First-principles data

At the HISS level, the In-N pair (In_Ga–N_i) in wurtzite gallium nitride (P63mc) (net spin 1 μB at charge 0 and 0 μB at charge -1) (remark: the pair isn't bound at some charges; such barriers missed their lab check, and real ones can be far lower) shows a classical electron capture barrier at charge 0 from the configuration coordinate diagram of 0.00 eV, a nonradiative electron capture barrier in the Marcus approximation, charge state 0 before capture of 0.00 eV, a classical hole capture barrier at charge -1 from the configuration coordinate diagram of 1.89 eV and a Marcus-theory energy barrier to hole capture, initial charge -1 of 1.20 eV. At the ωB97M-V/SMD//B3LYP-D4 level, H3O⁺-assisted hydrolysis of Si(CH3)(OH)2–OSiH3 (a cluster mimicking low-k organosilica) at the Si–O bond in water (no further explicit waters, etchant at 1 mol/L, associative path) (remark: this method missed its lab check; with so few waters the separated reactants lie too high, so the etchant seems too reactive) shows an electronic energy of the pre-reaction complex with respect to the separated reactants of -41.0 kJ/mol, an Eel(TS1, Si-O formation) − Eel(separated reactants) of 28.8 kJ/mol, an adduct-intermediate electronic energy measured from the reactants at infinite separation of 4.1 kJ/mol, an Eel(TS2, Si–O cleavage) − Eel(separated reactants) of 14.5 kJ/mol and a ΔEel(separated reactants → product complex) of -3.8 kJ/mol. At the HSE06 ΔSCF on r2SCAN+rVV10 geometries level, a Sn atom (bonded to 4 N, and to 2 O of the surface) of intact adsorbed Sn(NMe2)4 on pristine (-111) facet of m-ZrO2 (coverage 0.75 per nm²) (remark: its lab check passed, but had no case like this; its calibration, in a metal, may not carry over) shows a Sn 3d5/2 core ionization energy (relative to the vacuum level of the surface with no adsorbate, calibrated using one experimental peak) of 491.02 eV. At the RPBE//rev-vdW-DF2 level, cyclo[C(O)CCH2CHCHCCHCH] adsorbed on Rh(100) (remark: the same calculation in rev-vdW-DF2 missed its lab check) shows a formation energy (gas-phase references: H2O, CH4, H2) of 11.04 eV. At the optB86b-vdW level, Al2Se3 bilayer of the α-In2Se3 type, fourfold faces on the outside, going from AbBcA BaCcB to AbBcA CbAaC stacking by sliding (sites lettered from the bottom, anions in capitals) (remark: not checked against measurements; sensitive to the choice of valence shells; a change to the β form may be easier than sliding) shows an E_barrier for interlayer sliding of 15.29 meV per unit cell and an energy barrier per unit area for interlayer sliding of 1.248 meV/Å^2. At the DD-r2SCAN level, the Sc-Sc pair (Sc_Si–Sc_Si) in 4H-silicon carbide (P63mc) (on the quasi-cubic site of Si and the quasi-cubic site of Si, net spin 1 μB at charge -1 and 0 μB at charge -2) (remark: the pair isn't bound at some charges; such barriers missed their lab check, and real ones can be far lower) shows a Marcus-theory energy barrier to hole capture, initial charge -2 of 0.36 eV. According to r2SCAN+rVV10, a gain peak (mostly the symmetric C-H stretch of CH3 bonded to C) in the infrared difference spectrum (after less before, reacting groups only, field normal to the surface, 20 cm-1 line width) of the step ZnEt2 → ZnEt* + Et* on Ru(0001), with a quarter layer of O in hcp hollows (2×2) (1.0 nm² cell) (remark: not checked against measurements; the product may have lower forms) has an IR intensity gain per cell, expressed as a single line of equal peak height of 6.6 km/mol. At the r2SCAN level, Sn on W's site in amorphous W50Si20N30 (mean over sites) (remark: not checked against measurements; a learned potential made the glass; only 1 site gave a value; sites were chosen for an easy hop of the host's atom) shows a binding energy to a neighboring W vacancy (positive = attractive) of 0.67 eV, an energy barrier for hopping into an adjacent W vacancy of 0.91 eV and a Q − Q_self for the vacancy hop, with W as the self-diffusing atom (barrier difference less binding) of -1.92 eV. At the HSE06 level, a Ni atom occupying a B lattice site (Ni_B) in zinc-blende boron nitride (charge -1, spin 1, about Cs symmetry, nucleus: B with 4 N at 1.50 to 1.58 Å, 2.64 Å from the atom with the most spin, mean of 2 alike) (remark: in a test radical the isotropic part was over 25% off the all-electron value) shows an isotropic component of the boron-11 hyperfine interaction of -2.17 MHz and an axial part b of the boron-11 hyperfine tensor (where A∥ = a + 2b) of 1.19 MHz. According to HSE06, interstitial hydrogen near the SiO2-on-Si0.5Ge0.5(001) interface, Si0.5Ge0.5 strained to Si (1.1 Å into the amorphous SiO2 from interface 2, bonded to 2 Si at charge +1, bonded to 1 Si at charge -1) (remark: one site in one model; its rebonding leaves an atom further out short of a bond; its depth differs with its charge; this method missed its lab check) has a U_eff (q = 0) of 0.10 eV. At the HSE06 level, O interstitial near SiO2 on polar-face 4H-SiC (0.4 Å into the amorphous SiO2 from interface 2, the C face, (000-1), of 4H-SiC against SiO2, bonded to 1 C + 1 Si at charge +1, bonded to 3 Si at charge -2) (remark: one site in one model; this method missed its lab check) shows an isotropic C-13 hyperfine parameter of the atom with the largest spin population, charge -1 of 90.6 MHz. At the PBE0-D3(BJ)//ωB97X-D3(BJ) level, the gas-phase formation of SiHBrCl2 and BBr2Cl from SiHCl3 and BBr3 via ligand exchange (remark: not checked against measurements) shows an enthalpy of the singlet transition state relative to the separated reactants at 298 K of 106.4 kJ/mol. According to PBEsol, a 3-atom Sb cluster on bare Si(100), with buckled dimers (p(2×2)) (lowest form found, unreacted with the surface) (remark: the same calculation in r2SCAN+rVV10 missed its lab check; the intact adatom is only metastable) has an energy released per atom when isolated adatoms aggregate into the cluster (positive if exothermic) of 0.22 eV and an adatom detachment energy (one atom, final state an isolated adatom) of -0.67 eV. According to RPBE//r2SCAN+rVV10, the reaction O-AlH2(NMe3)* + NH3 → O-AlH(NH2)(NMe3)* + H2 (co-reactant's ligand exchange; following O-H* + AlH3(NMe3) → O-AlH2(NMe3)* + H2; the grafted Al is bonded to one O of the surface) on α-cristobalite SiO2(101) at a hydroxyl coverage of 4.9 nm⁻² (one OH per silanol Si) (1.63 nm² cell) (remark: not checked against measurements) has a reactant adsorption energy (negative if bound) of -0.21 eV, an overall reaction energy ΔE (isolated reactants → isolated products) of -0.61 eV, an energy change on going from infinitely separated reactants to surface-bound products, before any desorb of -0.58 eV and a desorption energy of the gas-phase product of -0.04 eV. At the DD-r2SCAN level, a Co atom occupying a Ti lattice site (Co_Ti) in antiferrodistortive strontium titanate (net spin 3 μB at charge 0 and 4 μB at charge -1, in a metastable form at charge 0) (remark: depends on the cell's size; the host itself traps this carrier about as well; may include a distortion of the host itself) shows a (−1/0) charge transition level above the VBM of 0.79 eV and a (−1/0) charge transition level below the CBM of 2.96 eV. At the r2SCAN on r2SCAN+rVV10 geometries level, a C atom (bonded to 3 H and N; one of 4 alike) of intact adsorbed SiMe2(NMe2)2 on pristine MgO (100) facet (coverage 0.71 per nm²) shows a Bader atomic charge q(C) in the electronic ground state of 0.35 e, a Bader charge of C with the core hole (hole charge included) of -0.79 e, a gain in QTAIM electron population of the adsorbate due to the core hole (exaggerates the charge transfer) of 0.11 and a range (max − min) of C 1s shifts over like atoms in the initial-state approximation of 0.13 eV. At the r2SCAN+rVV10 level, an unsupported 6-cation-layer ZrO2 (-111) slab cleaved from the monoclinic P21/c phase (bare, doped with 1 Mg for Zr and 1 O vacancy per 44 Å² cell, dopants in the middle layers) (remark: not checked against measurements) shows an average ECN of Mg of 5.8, an average length of the bonds formed by magnesium of 2.130 Å, an avg. Mg partial charge (Bader) of 1.70 e, a minimum distance between Mg and the oxygen vacancy of 2.23 Å and a mean change in the vectors of bonds distant from the dopant sites of 0.05 Å. At the rev-vdW-DF2 level, an ordered monolayer of the carboxylic acid C12H22O2 (R-COOH → RCOO* + H*, R = undec-10-enyl, H* on a surface anion) on (001) face of bare monoclinic HfO2 (3.79 molecules per nm², 1 per cell) (remark: this kind of calculation missed its lab check; such changes were mostly too negative; the surface may rebuild to a lower form; includes a rearrangement of the surface) shows a change in work function after coating, taken as the vacuum-level step with band bending neglected of -1.60 eV. According to optB88-vdW//rev-vdW-DF2, the reaction Ru(C6H6)(chd)* → Ru(cyclo[CH2CHCHCHCHCH])(C6H6)* + H* on Al-terminated RuAl(100) precovered with 22.3 Ru per nm² (1.61 nm² cell, chd: 1,3-cyclohexadiene) (remark: the same calculation in rev-vdW-DF2 missed its lab check on clean surfaces' barriers; the barrier may be far too high, as the path may not begin at the reactant's lowest pose; the saddle has no imaginary mode on a rigid slab; the program warned about an electronic state; the search may have missed a lower arrangement of the layer; DFT didn't follow the whole path; it binds differently on the clean surface) has a transition-state energy relative to that on the clean surface, both referenced to the gas phase of -5.25 eV. At the B2GP-PLYP-D3(BJ)//ωB97X-D3(BJ) level, the gas-phase dissociative ionization e⁻ + Al(OH)(Me-amd)2 → Al(Me-amd)2⁺ + OH + 2 e⁻ (Me-amd: N,N'-dimethylacetamidinato) (remark: not checked against measurements) shows a thermochemical reaction threshold ΔE(0 K) of 9.19 eV. According to r2SCAN+rVV10, a top Hf atom (originally bonded to 6 F; already out on the surface, 6.3 Å from its lattice site) carrying 3 OiPr (the surface has 3 F fewer) on fluorinated monoclinic HfO2(-111), with 18.3 F per nm² (in a rebuilt form of the surface, 1.31 nm² cell) (remark: includes a rearrangement of the surface; the surface has many rebuilt forms, and lower ones may exist; the surface is metastable, as it has a lower form) has a net Bader charge on the Hf atom of 2.70 e, a summed ligand Bader charge of -1.72 e, an outward relaxation of the Hf atom of -1.17 Å, a shortest Hf-surface bond distance, d_min of 2.15 Å and a remaining back-bond count of the Hf atom to the surface of 3. At the rev-vdW-DF2 level, the loss of one H atom from adsorbed IrH(PF3)4 to the Ir(111) surface, leaving Ir(PF3)4* and H*, at a CO precoverage of 5.6 per nm² (1.61 nm² cell) (remark: this method missed its lab check on clean surfaces' barriers; the barrier may be too high, as the path starts above the reactants' lowest state) shows an energy of the activated complex relative to the reactant in the gas phase of 0.65 eV. At the LAK on r2SCAN geometries level, an O atom (bonded to 1 In, 1 Ga and 1 Zn; 2.97 Å from the defect) at an O vacancy holding one H (charge -1; as H on metal; the missing O was bonded to 4 In; nearest metals In at 2.2 Å, In at 2.3 Å, In at 2.5 Å, In at 2.6 Å and Ga at 3.5 Å) in amorphous indium gallium zinc oxide with an atomic ratio of In:Ga:Zn = 3:1:1 (remark: such values missed their lab check; a learned potential made the glass; it may ionize in a larger cell; metals trap two of the electrons, and in HSE06 such forms are almost never as stable as charge +1) shows an electric quadrupole coupling constant C_Q of the O-17 nucleus of 5.69 MHz. At the RPBE on r2SCAN geometries level, the recoil ejection of F from the surface of fluorinated rutile GeO2(110), with 5.6 terminal F and 5.6 bridging F per nm² (kick along the outward normal to the F atom, which has 1 F-Ge bond to the surface and is outermost, 1.07 nm² cell at 0 K) (remark: not checked against measurements) shows a rigid dissociation energy for loss of neutral F (no atoms relaxed) of 4.39 eV. At the HSE06 on r2SCAN geometries level, an O atom (bonded to 2 Ga and 1 Zn at 1.82 to 1.98 Å) in amorphous indium gallium zinc oxide with an atomic ratio of In:Ga:Zn = 1:2:1 (defect-free, quenched sample 6) (remark: such values missed their lab check; a learned potential made the glass) shows an electric quadrupole coupling constant C_Q of the O-17 nucleus of 6.09 MHz. According to LDA on r2SCAN+rVV10 geometries, an unsupported 6-cation-layer ZrO2 (-111) slab cleaved from the monoclinic P21/c phase (with 2 H2O taken up on each face, doped with 1 Sr for Zr and 1 O vacancy per 44 Å² cell, dopants in the middle layers) (remark: not checked against measurements) has an E_sol vs. SrO (rock salt, consumed) and ZrO2 (monoclinic, released) of 1.415 eV per Sr. According to RPBE//r2SCAN+rVV10, the ligand transfer F* + Hhfac → hfac* + HF, which hands hfac to the added Zn atom (originally bonded to 5 F) on ZnF2(110) with a single ZnF2 unit added (1.65 nm² cell) (remark: r2SCAN+rVV10 missed its lab check on barriers) has a barrier height measured from the adsorbed state of 0.06 eV, a TS energy relative to separated reactants of -0.01 eV and an energy barrier of the back reaction from the adsorbed products of 0.09 eV. According to r2SCAN+rVV10, the cross-layer Cl_SeV_Se complex in suspended monolayer 2H-MoSe2 has a thermodynamically stable charge state with the Fermi level at mid-gap of 0.00 e. According to r2SCAN+rVV10, a free-standing (101) film of 6 cation layers cut from anatase (I41/amd) TiO2 (2×1 cell, bare, doped with 2 Al for Ti and 1 O vacancy per 39 Å² cell, dopants in the outermost cation layer) (remark: not checked against measurements) has a mean change on doping in the bond vectors of cation layer 1, counted from the face near the dopants of 0.40 Å, a mean change on doping in the bond vectors of cation layer 2, counted from the face near the dopants of 0.08 Å, a mean change on doping in the bond vectors of cation layer 3, counted from the face near the dopants of 0.03 Å, a mean change on doping in the bond vectors of cation layer 4, counted from the face near the dopants of 0.01 Å, a mean change on doping in the bond vectors of cation layer 5, counted from the face near the dopants of 0.01 Å and a mean change on doping in the bond vectors of cation layer 6, counted from the face near the dopants of 0.00 Å. According to HSE06 ΔSCF on r2SCAN+rVV10 geometries, an F atom (in CHF; bonded to C) of reacted CHF3 (split into CHF (on N) and 2 × F (on Si)) on pristine β-Si3N4(0001) (coverage 0.67 per nm²) (remark: its lab check passed, but had no case like this; the surface is metastable, as it has a lower form; other products may be lower; less sure, as electrons probably drifted into a level that the hole pulls down) has a F 1s core ionization energy (relative to the vacuum level of the surface with no adsorbate, calibrated using one experimental peak) of 693.90 eV. At the LAK on r2SCAN geometries level, a Zn atom (bonded to 4 O; 3.71 Å from the defect) at an O vacancy (charge 0; the missing O was bonded to 2 In and 1 Ga; nearest metals In at 1.7 Å, Ga at 1.8 Å, In at 2.6 Å, Zn at 3.7 Å and Ga at 3.8 Å) in amorphous indium gallium zinc oxide with an atomic ratio of In:Ga:Zn = 10:1:1 (remark: such values missed their lab check; a learned potential made the glass) shows a ⁶⁷Zn NQCC (C_Q) of -24.8 MHz. According to RPBE on rescaled r2SCAN geometries, ditungsten nitride (W2N) (I41/amd) has a bulk electronic density of states at EF of 0.553 states/(eV atom).